* Cs3NbO4 (Imm2), -1.5% biaxial strain in the (001) plane: GGA-PBEsol average volume per atom 24.9 Å³/atom
* Co5Zr (F-43m, cubic): r²SCAN (remark: without LO-TO splitting) highest phonon wavenumber at q = 0 (without LO–TO splitting) 335 cm-1